Formula  Case  Method  Remark  lg(k$_{upper}$ / s⁻¹) at 300 °C, 100 Pa of N$_{2}$
the gas-phase reaction Al(dmap)Cl2 → AlCl2 + dmap  dmap: 1-dimethylamino-2-propoxide  a collision-limit estimate on r2SCAN-D4//PBE0-D3(BJ) with Lindemann falloff  not checked against measurements  -29.2